{"formula": "hexagonal Ti3Mo3Ge2Si", "sg": "#189", "xc": "HSE", "incompressibility [GPa]": 193}
{"formula": "monoclinic Hg2Zn4TeSSe4", "sg": "#5", "xc": "PET-OMat-S+D3(BJ) (machine-learned potential)", "incompressibility [GPa]": 56}
{"formula": "K3BiF6", "sg": "R3", "xc": "GGA-PBEsol", "incompressibility [GPa]": 27}
{"formula": "monoclinic ZrGe2O6", "sg": "#8", "xc": "GGA-PBEsol", "incompressibility [GPa]": 189}
{"formula": "orthorhombic Ru2CdAl3", "sg": "#65", "xc": "SevenNet-l3i5 (machine-learned potential)", "remark": "doubtful: the cell is unstable against strain in DFT", "incompressibility [GPa]": 149}
{"formula": "tetragonal Ti4ZrC4", "sg": "#87", "xc": "MACE-MPA-0 (machine-learned potential)", "incompressibility [GPa]": 215}
{"formula": "orthorhombic KAg2", "sg": "#74", "xc": "HSE", "incompressibility [GPa]": 24}
{"formula": "trigonal SrCaNI", "sg": "#164", "xc": "GGA-PBEsol", "incompressibility [GPa]": 51}
{"formula": "rhombohedral RbKBaSrCl6", "sg": "#146", "xc": "GGA-PBEsol", "incompressibility [GPa]": 20}
{"formula": "orthorhombic Pb3Ge2Sn", "sg": "#44", "xc": "DFT-LDA", "incompressibility [GPa]": 44}
{"formula": "Mg3Pd6AgAu2", "sg": "C2/m", "xc": "EAM (force field)", "incompressibility [GPa]": 123}
{"formula": "trigonal BaLaNi2Bi2", "sg": "#164", "xc": "HSE", "incompressibility [GPa]": 61}
{"formula": "orthorhombic Y2S2Se", "sg": "#71", "xc": "PET-OMat-S+D3(BJ) (machine-learned potential)", "incompressibility [GPa]": 54}
{"formula": "tetragonal Ca2PtGaN", "sg": "#123", "xc": "GGA-PBEsol", "incompressibility [GPa]": 76}
{"formula": "rhombohedral Ca2AuN", "sg": "#166", "xc": "MACE-MPA-0 (machine-learned potential)", "incompressibility [GPa]": 55}
{"formula": "tetragonal MgWRh2", "sg": "#123", "xc": "GGA-PBEsol", "incompressibility [GPa]": 180}
{"formula": "orthorhombic Ni2CuIn3", "sg": "#65", "xc": "MACE-MPA-0 (machine-learned potential)", "incompressibility [GPa]": 87}
{"formula": "tetragonal Sr3BeN2O", "sg": "#123", "xc": "MACE-MPA-0 (machine-learned potential)", "incompressibility [GPa]": 78}
{"formula": "Zr2AsP", "sg": "R3m", "xc": "GGA-PBEsol", "incompressibility [GPa]": 138}
{"formula": "tetragonal MoCuAl2", "sg": "#123", "xc": "SevenNet-l3i5 (machine-learned potential)", "incompressibility [GPa]": 170}
{"formula": "tetragonal Zr2NbTe2", "sg": "#139", "xc": "rVV10", "incompressibility [GPa]": 53}
{"formula": "InAl2Bi3", "sg": "Imm2", "xc": "PET-OMat-S (machine-learned potential)", "incompressibility [GPa]": 35}
{"formula": "monoclinic Sc2Co2RuIr", "sg": "#12", "xc": "MACE-MPA-0 (machine-learned potential)", "incompressibility [GPa]": 162}
{"formula": "hexagonal Zr3PtCu2Zn3", "sg": "#189", "xc": "GGA-PBEsol", "incompressibility [GPa]": 131}
{"formula": "cubic Mg6TlGaN", "sg": "#216", "xc": "PET-OMat-S (machine-learned potential)", "incompressibility [GPa]": 49}
{"formula": "CaLaGa4", "sg": "Imm2", "xc": "HISS", "incompressibility [GPa]": 61}
{"formula": "triclinic LaPdO4", "sg": "#2", "xc": "GGA-PBEsol", "incompressibility [GPa]": 99}
{"formula": "Ti2Cr3Mo", "sg": "R-3m", "xc": "MACE-MPA-0 (machine-learned potential)", "incompressibility [GPa]": 182}
{"formula": "tetragonal ScPt5S", "sg": "#123", "xc": "SevenNet-l3i5 (machine-learned potential)", "incompressibility [GPa]": 202}
{"formula": "tetragonal ScZn2In", "sg": "#123", "xc": "PET-OMat-S (machine-learned potential)", "incompressibility [GPa]": 69}
{"formula": "tetragonal W2RuPt", "sg": "#123", "xc": "PET-MAD-S 1.6 (machine-learned potential)", "incompressibility [GPa]": 296}
{"formula": "tetragonal CaLa2GeN", "sg": "#123", "xc": "HSE", "incompressibility [GPa]": 73}